hybrid DFT (HSE06) run on F₄KLa (Pnma, orthorhombic) finished: calculated band gap = 9.36 eV